First-principles data

Mg$_2$PtAu (Fm$\bar{3}$m, cubic) by r2SCAN+rVV10 -> mean atomic volume 16.2 Å³ per atom
Li$_2$CuBi (F$\bar{4}$3m, cubic) by r2SCAN -> bulk modulus B$_0$ 49 GPa
Ca$_2$Sb$_2$Te$_2$S$_3$ (P$\bar{3}$m1, trigonal) by HSE06+D3 -> mean atomic volume 25.4 Å³ per atom
Ir9Si5 (P-3m1) by r2SCAN -> magnetic moment per atom 0.00 μ_B/atom
CuHgZnGaTe$_4$ (I$\bar{4}$, tetragonal), temperature: 900, bands: hse06, carriers: holes, doping: 19 by r2SCAN's bands fitted to HSE06's (with spin-orbit coupling) -> HSE06 band gap of the underlying bands, including spin–orbit coupling 0.92 eV
SrSeF (C2/m, monoclinic), (11$\bar{1}$) face by r2SCAN+U (remark: perhaps lowered by a distortion) -> E$_{surf}$ 0.32 J/m²
MgSnO$_2$F$_2$ (Pmmm, orthorhombic) by r2SCAN -> mean atomic volume 11.7 Å³ per atom
Ca$_2$Pt$_3$O$_8$ (C2/m, monoclinic), temperature: 300 by Boltzmann equation in PET-MAD, on a structure that the potential relaxed and DFT didn't -> directionally averaged lattice contribution to the thermal conductivity at room temperature (MLFF + BTE) 14.35 W/(m K), largest principal value of the lattice thermal conductivity tensor at room temperature (machine learning interatomic potential, phonon BTE) 18.37 W/(m K), MLIP-BTE phonon thermal conductivity at room temperature, minimised over all directions 7.34 W/(m K), ratio of maximum to minimum directional lattice thermal conductivity at room temperature from the Boltzmann transport equation with a machine learning interatomic potential 2.50, isotropic average of κ$_l$ at room temperature in the absence of isotopic disorder (MLFF-based Boltzmann transport calculation) 14.47 W/(m K), MLIP-predicted mean relative line width of the phonon modes at room temperature from the Peierls-Boltzmann equation 0.81 %
NbTe$_3$ (P2$_1$/m, monoclinic) by vdW-DF3-opt2 -> mean atomic volume 27.0 Å³ per atom
Ti$_3$Be$_4$C$_5$ (R$\bar{3}$m, rhombohedral) by r2SCAN -> magnetic moment per atom 0.00 μ_B/atom
OsSi$_2$ (Cmce, orthorhombic), (110) face by r2SCAN -> WF 4.92 eV
MgHgCd$_2$S$_4$ (I$\bar{4}$2m, tetragonal) by derived from AMSET without the carriers' screening of phonons (r2SCAN's bands fitted to HSE06's, with spin-orbit coupling), and from the phonons' Boltzmann equation (r2SCAN+rVV10) -> maximum n-type thermoelectric figure of merit at 900 K (κ$_L$ scaled from 300 K) 0.46
Y$_2$Zr$_2$O$_7$ (P$\bar{1}$, triclinic) by r2SCAN -> ρ$_{calc}$ 5.48 g/cm³, energy above the convex hull of competing phases 24 meV/atom, cohesive energy E$_c$ 7.40 eV/atom
PtO$_2$ (Pnma, orthorhombic) by r2SCAN -> ρ$_{calc}$ 10.81 g/cm³, cohesive energy E$_c$ 4.36 eV/atom; vs experiment: PtO2 (phase not stated): density = 10200 kg/m³ (298 K)
Li$_8$InGa$_7$Te$_{16}$ (P$\bar{4}$, tetragonal) by Meep, on r2SCAN+rVV10 with the gap of HSE06 (remark: a lower bound) -> extinction ratio of the wire grid at 248 nm 66.1 dB
MgMnAl2O6 (R3), temperature: 300 by Boltzmann equation in PET-OMat, on a structure that the potential relaxed and DFT didn't (remark: without scattering by spins) -> phononic thermal conductivity κ$_{ph}$ parallel to the crystallographic b axis at room temperature from the BTE with a machine learning potential (MLP) 18.66 W/(m K), κ$_{ph}$ ∥ c (300 K, BTE, ML potential) 21.06 W/(m K)
BaCu2Ge2O7 (Pnma) by r2SCAN+U -> shear modulus μ 38 GPa, elastic modulus (E) 100 GPa
MgNi$_3$O$_7$ (P$\bar{1}$, triclinic) by r2SCAN -> r2SCAN-BTE κ$_l$ ∥ a at room temperature 34.88 W/(m K), lattice contribution to the thermal conductivity along b at room temperature (Boltzmann transport, r2SCAN meta-GGA) 37.45 W/(m K), lattice thermal conductivity along the c axis at room temperature (BTE, r2SCAN) 12.54 W/(m K), Λ$_{50}$ at room temperature (phonon BTE, r2SCAN) 57.0 nm, r2SCAN-BTE orientationally averaged lattice thermal conductivity at room temperature in the isotopically pure limit 25.50 W/(m K), four-phonon scattering fraction for heat-carrying modes at room temperature from the Boltzmann transport equation with r2SCAN 5.6 %
W$_2$SeS$_3$ (P$\bar{6}$m2, hexagonal) by r2SCAN+D4 -> bulk modulus B$_0$ 53 GPa
inverse perovskite Sr$_3$GeO (Pnma, orthorhombic) by r2SCAN+rVV10 -> shear modulus μ 37 GPa, elastic modulus (E) 89 GPa
HgIn2Se4 (I-4) by r2SCAN+rVV10 -> magnetic moment per atom 0.00 μ_B/atom
Ba2WO5 (P4mm) by r2SCAN -> hydrostatic charge constant (d$_h$) 34.0 pC/N, minimum principal piezoelectric strain coefficient for a field along the polar axis 3.7 pC/N, maximum shear piezoelectric coefficient 39.0 pC/N, maximum thickness-shear mode (TSM) coupling k² 15.1 %
BiCdIn$_2$O$_6$ (R3, rhombohedral) by r2SCAN -> mean atomic volume 13.7 Å³ per atom
Pt$_2$PI (P$\bar{4}$m2, tetragonal) by r2SCAN -> ρ$_{calc}$ 10.10 g/cm³, energy above the convex hull of competing phases 217 meV/atom, cohesive energy E$_c$ 4.21 eV/atom, electronic DOS g(E$_F$) 0.07 per eV per atom